First-principles data

rev-vdW-DF2 gives SiClCH3 adsorbed on the Co/Si termination of CoSi2(110) a smallest bond length between Si of the adsorbate and Co of the surface of 2.22 Å, a shortest adsorbate-surface Si-Si bond length of 2.40 Å, a d(C–H) in the adsorbate of 1.10 Å, a d(C–Si) in the adsorbate of 1.88 Å and a d(Si–Cl) in the adsorbate of 2.11 Å.